Compound	Case	Method	Remark	ΔE_seg, most stable site, referenced to the like site in bulk NiSi (negative for binding) [eV]
(111) twin grain boundary in MnP-type NiSi decorated with interstitial O atoms	0.88 solute atoms per nm²	RPBE	not checked against measurements	-1.77